First-principles data

Ca6MoO8 (space group I4/mmm) was studied in PBEsol, where its density of states N(E) averaged over approximately EF ± 0.4 eV equals 0.256 states/eV per atom, its spin polarization near EF equals 96.89 % and its largest single-site spin moment (m_max) equals 1.145 Bohr magnetons.
Within r²SCAN, Ta substituting for Y in Ca4Y3ScTe8 (space group R-3m) (1 in 6) is found to have a density of states N(E) averaged over approximately EF ± 0.4 eV of 0.375 states/eV per atom.
The neutral point defect Hᵢ in Zr₂Ta₂WC₅ (space group C2/m) (cell size N_atoms = 30) was studied in PBEsol (remark: doubtful: it relaxed to a cell whose proportions differ from the given one's by over 8%), where its density of states N(E) averaged over approximately EF ± 0.4 eV equals 0.270 states/eV per atom.
The neutral point defect Vac_Zr (site 3 of 3) in Zr₅TiN₆ (space group C2/m) (cell size N_atoms = 36) was studied in r²SCAN, where its density of states N(E) averaged over approximately EF ± 0.4 eV equals 0.310 states/eV per atom.
Within mBEEF, Y₄Ni₂Ru₂Ga (space group Cm) is found to have a density of states N(E) averaged over approximately EF ± 0.4 eV of 0.690 states/eV per atom.
Within AM05, a neutral P interstitial in La6AsP2Te3 (space group P-1) (36-atom cell) is found to have a density of states N(E) averaged over approximately EF ± 0.4 eV of 0.415 states/eV per atom.
The neutral point defect Vac_W (site 1 of 3) in W₃Mo₅N₄ (space group Pmm2) (cell size N_atoms = 24) was studied in r2SCAN-L, where its density of states N(E) averaged over approximately EF ± 0.4 eV equals 0.562 states/eV per atom.
Hf₃Ru₂Ni (space group P4/mmm) was studied in r²SCAN, where its density of states N(E) averaged over approximately EF ± 0.4 eV equals 0.599 states/eV per atom, its Voigt–Reuss–Hill shear modulus equals 81.69 GPa, its Young's modulus (Voigt–Reuss–Hill average) equals 214.3 GPa, its single-crystal elastic constant C11 equals 338.3 GPa, its single-crystal elastic constant C12 equals 114.0 GPa and its single-crystal elastic constant C13 equals 131.4 GPa.